1. YNpH4 in P4/mmm: hybrid DFT (HSE06) (remark: doubtful: the cells may be in different spin or electronic states, so their differences needn't come from the stated change) density of states within about 0.4 eV of the Fermi level 0.242 states/eV per atom, spin polarisation near the Fermi level 16.39 %, largest spin moment on one atom 2.932 μB, energy of mixing from NpH2 and YH2 in the Fm-3m structure -15.14 meV/atom
2. Ga₅Al₂P₅As₂ in Cm: DFT (r2SCAN) lattice constant a 12.94 Å, lattice constant b 3.903 Å, lattice constant c 11.70 Å
3. Zr₂VN₂(110) slab in C2/m, slab thickness = 8.2 Å: hybrid DFT (HSE06) work function 2.80 eV
4. Nb5Si3 in Fmmm, In substituting for Si (site 3 of 3), 1 in 12: hybrid DFT (HSE06) substitution energy 3.25 eV
5. BaAuO2 in P63/mmc: mBEEF (remark: doubtful: it includes the strain energy of another functional's geometry) formation energy -1.63 eV/atom
6. HfZrSi₄C₆ in Cm: HSEsol calculated band gap 1.11 eV
7. SnGe₄Si₇ in P3m1, neutral Si vacancy defect (v_{Si}) (site 2 of 7), periodic cell with 36 atoms: DFT-PBEsol (remark: doubtful) net spin moment of the cell 0.375 μB, largest spin moment on one atom 0.056 μB
8. PtCuGa₄(101) slab in P4/mmm, slab thickness = 13.5 Å: hybrid DFT (HSE06) (remark: doubtful: it includes the strain energy of another functional's geometry) surface energy 0.99 J/m2
9. Na₂In₂GeSe₆ in Cc, neutral Na on the In site (Na_{In}) (site 2 of 2), periodic cell with 44 atoms: r²SCAN+D3(BJ)-ATM net spin moment of the cell 2 μB, largest spin moment on one atom 0.341 μB
10. TiRhAs(110) slab in F4̄3m, slab thickness = 6.2 Å: N12-SX calculated band gap 0.34 eV
11. Pt₃CuAl₂(110) slab in P4/mmm, slab thickness = 6.0 Å: TASK work function 4.64 eV
12. Bi₂InSe₄Cl in C2/m, neutral Se vacancy defect (v_{Se}) (next to 2 Bi and 1 In), periodic cell with 24 atoms: DFT-PBEsol mean outward shift of the defect site's first shell of neighbours -0.119 Å, largest shift of a host atom 0.370 Å
13. Ge₄Si₁₁C in Pm, neutral Si vacancy defect (v_{Si}) (site 3 of 11), periodic cell with 32 atoms: r²SCAN+D3(BJ) density of states within about 0.4 eV of the Fermi level 0.087 states/eV per atom
14. 211 MAX phase Ta₂AlC, Fe substitutional on Al (Fe_{Al}), 1 of 8 replaced: hybrid DFT (HSE06) density of states within about 0.4 eV of the Fermi level 0.267 states/eV per atom, spin polarisation near the Fermi level -1.57 %, largest spin moment on one atom 3.368 μB
15. MgHf₄Zr₅ in P4/mmm: DFT (r2SCAN) formation energy 0.04 eV/atom
16. NiS₆F₂ in C2/m, sheet, 1 monolayer: r²SCAN+rVV10 (remark: not the ground state) ionization energy 5.87 eV
17. BaSr₂FeSn₂O₉ in P3̄m1: hybrid DFT (HSE06) calculated band gap 0.00 eV
18. Zr₃Rh₂PdAl₃(101̄0) slab in P6̄2m, slab thickness = 12.3 Å: DFT (r2SCAN) surface energy 2.17 J/m2
19. Y3IrNi2Al3 in P-62m: r²SCAN+rVV10 calculated band gap 0.00 eV
20. VNi5In in P4/mmm, neutral In-on-V antisite, 28-atom cell, from the pure elements: hybrid DFT (HSE06) (remark: doubtful: it includes the strain energy of another functional's geometry) formation energy 0.56 eV
21. Fr₂TlAlF₆(110) slab in Fm3̄m, slab thickness = 9.6 Å: hybrid DFT (HSE06) ionization energy 7.39 eV
22. La₂Mn₃ZnGe₄ in P4̄m2, neutral Ge vacancy defect (v_{Ge}) (next to 1 Ge and 4 Mn), 30-atom cell, chemical potentials of the pure elements: DFT-PBEsol formation energy 3.38 eV
23. Zn₂SiO₄ in I4̄2m: HSE12 calculated smallest direct gap 5.665 eV; vs observed: Zn2SiO4 (willemite, R-3): band gap 5.4 eV
24. MgTi₄Rh₅(110) slab in P4/mmm, slab thickness = 8.8 Å: PET-OMat-S (machine-learned potential) surface energy 1.56 J/m2
25. YRu₂Ga₂B in P4/mmm, neutral Ga vacancy defect (v_{Ga}), periodic cell with 24 atoms: r²SCAN+D3(BJ)+SOC density of states within about 0.4 eV of the Fermi level 0.409 states/eV per atom
26. Sr₂AuCu₃Sn₄ in C222: DFT (r2SCAN) density of states within about 0.4 eV of the Fermi level 0.385 states/eV per atom
27. Cd₄Zn₂S₃Te₃ in P1, neutral Cd vacancy defect (v_{Cd}) (site 2 of 4), 24-atom cell, chemical potentials of the pure elements: r²SCAN+rVV10 formation energy 2.57 eV
28. FeCoSb₄(110) slab in P2/m, slab thickness = 5.6 Å: PBEsol+DMFT largest lasting moment of a d shell in the paramagnet 0.400 μB, largest instantaneous moment of a d shell 1.755 μB
29. Ta₅WMo₆(001) slab in Immm, slab thickness = 6.8 Å: DFT-PBEsol density of states within about 0.2 eV of the Fermi level 1.109 states/eV per atom
30. Ba4Ag4ZnCoO4Se4 in Cmmm: DFT-PBEsol net magnetic moment 0.15 μB/atom
31. Hf3Ge2 in P4/mbm, Sr substituting for Hf (4-fold site), 1 in 18: hybrid DFT (HSE06) density of states within about 0.4 eV of the Fermi level 0.464 states/eV per atom
32. Ag₈Sb(100) slab in I4/mmm, slab thickness = 8.7 Å: r²SCAN+SOC (remark: doubtful: it includes the strain energy of another functional's geometry) surface energy 0.91 J/m2